Task: estimate the r2SCAN meta-GGA result for Ni replacing Al in AlPt$_3$ (space group I4/mcm) (doped with 12.5% nickel) (remark: doubtful: the cells may be in different spin or electronic states, so their differences needn't come from the stated change).
Answer: average of the 12 shortest interatomic distances from the doping site 2.744 Å and ΔV$_{atom}$/V$_{atom}$ -0.661 %

Task: estimate the MS-B86bl result for an isolated sheet of ordered Hf$_{0.75}$Ti$_{0.25}$Te$_2$ (space group R-3m) (1-layer) (remark: doubtful: it includes the strain energy of another functional's geometry).
Answer: ΔE$_f$ -0.8 eV atom⁻¹

Q: What does PBEsol+SOC give for Cu replacing Ni in NiLi$_2$O$_3$ (space group C2/m) (1 of 8 replaced)?
A: The net μ$_{spin}$ per cell is 1 μB, the maximum local spin moment is 0.370 μB and the maximum magnitude of the site-projected orbital moment is 0.015 μB.

Q: What does HSE06 hybrid DFT give for the (0 1 0) Cu$_2$AgCa$_2$ surface (space group C2/c) (5.6 Å thick film)?
A: The WF is 3.1 eV.

Task: estimate the r2SCAN meta-GGA result for PdRh$_2$Sb (space group I4/mmm).
Answer: lattice constant a 4.155 Å and lattice constant c 7.150 Å

Q: What does DFT-LDA give for Cd replacing In (site 2 of 7) in In$_7$P$_6$As (space group R3m) (1 of 21 replaced) (remark: doubtful: it includes the strain energy of another functional's geometry)?
A: The substitution energy E$_{sub}$ is 1.0 eV.

Task: estimate the r2SCAN meta-GGA result for Na$_2$SrS$_2$ (space group P-3m1).
Answer: theoretical bandgap 3.6 eV

Task: estimate the DFT (PBEsol) result for RhMnP (space group Pnma) (remark: without LO-TO splitting).
Answer: highest-frequency Γ mode without LO–TO splitting 471 cm⁻¹

Q: What does vdW-DF2 give for the (1 1 0) ZnPtRhSc surface (space group F-43m) (4.4 Å thick film)?
A: The theoretical bandgap is 0.0 eV.

Task: estimate the DFT (PBEsol) result for the neutral As vacancy (next to 3 Al and 1 Ga) in GaAl$_4$P$_3$As$_2$ (space group Cm) (calculated in a cell of 30 atoms) (remark: doubtful: it relaxed to a cell whose proportions differ from the given one's by over 8%).
Answer: theoretical largest energy gap near the Fermi level 0.788 eV and theoretical energy of the lowest unoccupied state relative to the highest occupied state 0.000 eV

Task: estimate the r2SCAN meta-GGA result for CdZnSi$_2$As$_4$ (space group I-4).
Answer: directional harmonic mean hole mass ⟨1/m$_h$*⟩⁻¹ 0.203 m0 and enthalpy of mixing ΔH$_{mix}$ from the I-42d end members ZnSiAs$_2$ and CdSiAs$_2$ 11.84 meV/atom

Q: What does r2SCAN meta-GGA give for a neutral Ba interstitial in Ba2CuGa7 (space group P4mm) (30-atom cell)?
A: The electronic DOS in a window of about ±0.4 eV centered on the Fermi energy is 0.316 states/eV per atom.